| Crystal | System | Functional | Remark | Result |
|---|---|---|---|---|
| an O vacancy near the interface of HfO2 on GaAs(110) | 3.2 Å into the amorphous HfO2 from interface 1, the upper (110) face of GaAs against HfO2, at a site bonded to 4 Hf | HSE06 | one site in one model; this method missed its lab check | defect transition level (+1/0) above EV of GaAs 0.45 eV; energy from the +1/0 defect transition level up to the GaAs CBM 0.80 eV; Et − Ev (+1/0), a-HfO2 3.89 eV; EC − Et (+1/0, a-HfO2) 1.67 eV |
| slab of Ge(111) whose top-layer atoms are each capped with one H | etch step (*Ge)SiHF2 → *GeF + SiHF(g) (SiHF leaving), cell area 1.25 nm² | r2SCAN+rVV10 | the saddle covers only part of the step; the saddle may be that of another motion | transition-state shift in the cell's outward dipole moment, referenced to the surface before the step -0.41 e Å; Hirshfeld atomic charge q(Ge) of the reacting atom at the TS 0.17 e; Hirshfeld atomic charge q(Si) of the reacting atom at the TS 0.15 e; Hirshfeld atomic charge q(F) of the reacting atom at the TS -0.14 e |
| dissociation of SiHCl3* into SiHCl2* and Cl* on the Si-terminated TaSi2(10-12) surface precovered with 11.8 Si atoms/nm² | supercell area of 1.53 nm² | RPBE//rev-vdW-DF2 | not checked against measurements | ΔE_rxn (species adsorbed separately) -1.22 eV |
| short-circuited Pt/o-Hf0.5Zr0.5O2/Pt heterostructure (polar Pca2_1 phase, all layers (111)-oriented) | 6 cation planes thick, ordered alloy, fcc Pt strained to fit the film, abrupt single-domain model, polarization counted from cubic fluorite, polarized from bottom to top, with one O vacancy just under cation plane 6 from the bottom (by its place in the cubic fluorite), on a site that is threefold in the bulk, one per 45 Å², neutral cell | LDA on r2SCAN+rVV10 geometries | not checked against measurements; an electrode reconstructed; the vacancy moved to another sort of site, and these values are for that one | formation energy of a vacancy with respect to O2 at 0 K, without correction 3.02 eV |
| Ga vacancy near the interface between Al2O3 and Ga-terminated GaAs(001) | at 0.1 Å into GaAs off interface 1, the cation-terminated GaAs (001) upper face bordering Al2O3, with bonds to 2 As and 3 O | HSE06 | one site in one model; a metastable level; includes a wider rearrangement of the stack; not converged with the cell's size; this method missed its lab check | ET,vert(-2→-3) − EV(GaAs) 0.82 eV; energy gained by relaxing the defect in charge state -3 from the geometry of charge state -2 0.26 eV; ET,vert(-3→-2) − EV(GaAs) 0.37 eV; energy gained by relaxing the defect in charge state -2 from the geometry of charge state -3 0.19 eV; configuration coordinate displacement ΔQ for the -2/-3 transition 3.3 amu^½ Å |
| otherwise H-passivated (111) surface of Si | band of the antisymmetric Si-H stretch of SiH2 bonded to Cl and Si (one mode per cell) at the reacting site after the step SiH2Cl2(g) → SiH2Cl* + Cl* (at two neighbouring top atoms (bare Si and bare Si)), 1.2 nm² surface cell | GGA-PBEsol | not checked against measurements; the product may have lower forms; rough, from few k-points | in-plane infrared intensity Ix + Iy per cell 94 km/mol |
| gallium nitride | Li(Ga)-H(i) complex, charge +1, spin 1, about Cs symmetry, nucleus: Li with 4 N at 1.91 to 2.25 Å, 1 H at 2.01 Å and 3 Ga at 2.55 to 2.59 Å, part of the defect, 2.05 Å from the atom with the most spin | PBEsol on HSE06 geometries | - | isotropic HFCC of ⁷Li -3.60 MHz; axial component b of the ⁷Li hyperfine tensor (A∥ = A_iso + 2b) 1.20 MHz; ⁷Li quadrupole coupling constant (QCC) 0.19 MHz; net spin within the atom's Voronoi cell 0.039 electrons |
| amorphous fluorinated silicon oxide (SiOF) with 7 at.% fluorine (simulation cell Si36F8O68) | reaction Si-F + H2S → Si-SH + HF of one molecule with one Si-F bond, 3 typical bonds, averaged | r2SCAN on r2SCAN+rVV10 geometries | the same calculation in r2SCAN+rVV10 missed its lab check on reaction energies; the glass is a bond-switching model | reaction energy ΔE (from the isolated molecule and bare glass, byproduct released as gas, negative if favorable) 1.21 eV |